DFT results

Compound & Symmetry & Method & Remark & Highest Γ-point phonon frequency [cm^-1] \\
\hline
Sc$_{2}$ZrCo$_{3}$ & P4/mmm & SevenNet-0 (machine-learned potential) & without LO-TO splitting & 231 \\